First-principles data

Ir(cod)Cp adsorbed on Ir(211), cod: 1,5-cyclooctadiene by detailed balance with unit sticking on RPBE//rev-vdW-DF2 (remark: the same calculation in rev-vdW-DF2 missed its lab check on binding energies; an adsorbate's ring lies on the surface, and has nearly left its metal) -> log10 of the desorption rate constant in s⁻¹ at 200 °C 5.8, log10 of the desorption rate constant in s⁻¹ at 300 °C 8.1, log10 of the desorption rate constant in s⁻¹ at 400 °C 9.7
HCOOH* → HCOO* + H* on Mo(110) precovered with 7.1 CO/nm², lateral cell area: 1.12 nm² by optB88-vdW//rev-vdW-DF2 (remark: the same calculation in rev-vdW-DF2 missed its lab check on clean surfaces' barriers; the layer rearranges into a higher form than its reference, and a lower one may exist) -> E$_{TS}$ − E$_{IS}$, with the adsorbed reactant as initial state 0.66 eV, reverse barrier height, E$_b$,rev, from products at infinite separation on the surface 1.55 eV, TS energy shift, covered minus clean surface, gas-referenced 0.14 eV
intermediate in the gas-phase ligand-exchange reaction TaCl$_5$ + In(CH$_3$)$_3$ → Ta(CH$_3$)Cl$_4$ + In(CH$_3$)$_2$Cl, singlet state, off-pathway, with both old and new bonds present by ωB97X-D3(BJ) -> molar entropy at 298 K and 1 bar referenced to the isolated reactants -192.8 J/(mol K), sum of Hirshfeld charges on the atoms of the first reactant -0.14 e
a-In-Zn-O (cation ratio In:Zn = 1:3), O atom (neighbours Zn at 1.90 Å (which has 3 O), Zn at 2.01 Å (4 O), Zn at 2.02 Å (4 O), Zn at 2.04 Å (4 O); 2.41 Å from the defect) at an O vacancy (charge +2; the missing O was bonded to 4 Zn; nearest metals Zn at 1.9 Å, Zn at 2.1 Å, Zn at 2.4 Å, Zn at 2.9 Å and Zn at 2.9 Å) by HSE06 on r2SCAN geometries (remark: such values missed their lab check; a learned potential made the glass) -> ¹⁷O QCC (C_Q) -2.61 MHz, asymmetry η$_Q$ of the quadrupole coupling tensor 0.56